First-principles data

We ran r2SCAN+rVV10 on an As dopant on an Al site in ordered Ga0.5Al0.5Sb [P-4m2] (an ordered alloy) and found that its net atomic charge of As from Bader analysis, defect charge state +2 is -0.34 e, its net atomic charge of As from Bader analysis, defect charge state +1 is -0.23 e and its net atomic charge of As from Bader analysis, defect charge state 0 is -0.14 e.